DD-PBE0 predicts that interstitial chlorine in amorphous indium gallium zinc oxide (In:Ga:Zn = 1:1:2) (avg. over sites) (remark: a learned potential made the glass; not checked against measurements; a lower hop is often missed; one hop doesn't show how mobile it is) has a lowest single-jump migration energy of Cl (charge -1) of 1.53 eV.
HSE06 predicts that oxygen vacancy in amorphous In–Sn–Zn–O (In:Sn:Zn = 3:1:2) (2 In, 1 Sn and 1 Zn in the first coordination shell of the O site, averaged over 3 sites) (remark: a learned potential made the glass; not checked against measurements) has a minimum single-hop barrier for vacancy migration, q = +2 of 0.43 eV.
HSE06 (relaxed in HSE06) predicts that interstitial F in non-crystalline In2O3 (avg. over sites) (remark: a learned potential made the glass; not checked against measurements; a lower hop is often missed; one hop doesn't show how mobile it is) has a lowest single-jump migration energy of F (charge -1) of 0.97 eV.
HSE06 predicts that oxygen vacancy (V_O) in amorphous indium germanium oxide with In:Ge = 5:1 (averaged over 4 O sites, each coordinated by 3 In) (remark: a learned potential made the glass; not checked against measurements) has a minimum single-hop barrier for vacancy migration, q = +2 of 0.70 eV.
HSE06 gives fluorine interstitial (F_i) in amorphous In-Ga oxide with In:Ga = 1:5 (mean over 7 sites with 1 In + 1 Ga around the defect's anion) (remark: a learned potential made the glass; not checked against measurements; a lower hop is often missed; one hop doesn't show how mobile it is) a lowest single-jump migration energy of F (charge -1) of 0.83 eV.
HSE06 predicts that molecular N2 trapped interstitially in an amorphous In/Ga/Zn oxide, In:Ga:Zn = 2:1:3 (averaged over sites lining the voids) (remark: a learned potential made the glass; not checked against measurements; a lower hop is often missed; one hop doesn't show how mobile it is) has a minimum energy barrier for one N2 hop to another site at charge 0 of 1.73 eV.
HSE06 predicts that interstitial chlorine in amorphous indium gallium zinc oxide (In:Ga:Zn = 10:1:1) (avg. over sites) (remark: a learned potential made the glass; not checked against measurements; a lower hop is often missed; one hop doesn't show how mobile it is) has a lowest single-jump migration energy of Cl (charge -1) of 1.89 eV.
HISS predicts that the V_O-2H complex in a-InGaO with In:Ga = 1:1 (avg. over sites) (remark: a learned potential made the glass; not checked against measurements) has a lowest single-jump barrier, M–H → M′–H, charge 0 of 1.05 eV.
r2SCAN gives fluorine substituting for oxygen in amorphous gallium zinc oxide with Ga:Zn = 1:2 (avg. over sites) (remark: a learned potential made the glass; not checked against measurements; a lower hop is often missed; one hop doesn't show how mobile it is; the sites that gave a value needn't be typical) a lowest single-jump migration energy of F (charge +1) of 1.66 eV.
HSE06 predicts that interstitial hydrogen in amorphous indium gallium magnesium oxide (In:Ga:Mg = 1:1:1) (N = 4 sites, environment 1 In + 1 Mg, mean) (remark: a learned potential made the glass; not checked against measurements; in r2SCAN it would probably ionise first at some sites) has a lowest single-jump barrier, M–H → M′–H, charge -1 of 0.95 eV.
HSE06 (relaxed in HSE06) gives fluorine substituting for oxygen in amorphous indium gallium oxide with In:Ga = 2:1 (avg. over sites) (remark: a learned potential made the glass; not checked against measurements; a lower hop is often missed; one hop doesn't show how mobile it is; the sites that gave a value needn't be typical) a lowest single-jump migration energy of F (charge +1) of 1.42 eV.
DD-PBE0 predicts that interstitial O in amorphous In-Ga-Zn oxide (In:Ga:Zn = 4:2:3) (mean over sites) (remark: a learned potential made the glass; not checked against measurements; it may sooner change its charge at some sites; a lower hop is often missed; the sites that gave a value needn't be typical) has a lowest single-hop barrier (charge -2, the spare oxide ion moves on) of 0.64 eV.
HSE06 (relaxed in HSE06) predicts that hydrogen interstitial (H_i) in amorphous In-Sc oxide with In:Sc = 5:1 (avg. over sites) (remark: a learned potential made the glass; not checked against measurements; only 4 of 12 sites gave a value; in r2SCAN it would probably ionise first at most sites) has a lowest single-hop barrier from metal-bound H to hydroxyl, charge state -1 of 1.02 eV.
DD-PBE0 gives oxygen vacancy (V_O) in amorphous indium yttrium oxide with In:Y = 5:1 (avg. over sites) (remark: a learned potential made the glass; not checked against measurements) a minimum single-hop barrier for vacancy migration, q = +2 of 0.67 eV.
HSE06 predicts that oxygen vacancy (V_O) in amorphous indium tin oxide with In:Sn = 9:1 (O coordination 3 In + 1 Sn, mean of 4 sites) (remark: a learned potential made the glass; not checked against measurements) has a minimum single-hop barrier for vacancy migration, q = +2 of 0.72 eV.
DD-PBE0 predicts that interstitial H in amorphous In-Si oxide (In:Si = 5:1) (mean over sites) (remark: a learned potential made the glass; not checked against measurements; in r2SCAN it would probably ionise first at some sites) has a lowest single-jump barrier, M–H → M′–H, charge -1 of 0.78 eV.
HISS gives interstitial oxygen in amorphous indium gallium zinc oxide (In:Ga:Zn = 2:1:2) (avg. over sites) (remark: a learned potential made the glass; not checked against measurements; it may sooner change its charge at most sites; a lower hop is often missed) a lowest single-hop barrier (charge 0, the O-O bond passes to another pair of O) of 1.74 eV.
HISS gives hydrogen interstitial (H_i) in amorphous In-Mg oxide with In:Mg = 5:1 (avg. over sites) (remark: a learned potential made the glass; not checked against measurements) a lowest single-hop barrier for proton transfer to another O, charge +1 of 0.69 eV.
HISS predicts that a molecule of N2 occupying an interstice in an amorphous oxide of In and Zn in the atomic ratio 1:2 (averaged over sites lining the voids) (remark: a learned potential made the glass; not checked against measurements; a lower hop is often missed; one hop doesn't show how mobile it is) has a minimum energy barrier for one N2 hop to another site at charge 0 of 1.77 eV.
r2SCAN predicts that interstitial fluorine in amorphous indium gallium zinc oxide (In:Ga:Zn = 5:1:6) (avg. over sites) (remark: a learned potential made the glass; not checked against measurements; a lower hop is often missed; one hop doesn't show how mobile it is) has a lowest single-jump migration energy of F (charge -1) of 0.90 eV.
HISS predicts that molecular N2 trapped interstitially in an amorphous In/Ga/Zn oxide, In:Ga:Zn = 1:1:4 (averaged over sites lining the voids) (remark: a learned potential made the glass; not checked against measurements; a lower hop is often missed; one hop doesn't show how mobile it is) has a minimum energy barrier for one N2 hop to another site at charge 0 of 1.76 eV.
HSE06 predicts that chlorine incorporated in place of oxygen in an amorphous oxide of In, Ga and Zn in the atomic ratio 3:2:1 (avg. over sites) (remark: a learned potential made the glass; not checked against measurements; a lower hop is often missed; one hop doesn't show how mobile it is; the sites that gave a value needn't be typical) has a lowest single-jump migration energy of Cl (charge +1) of 1.79 eV.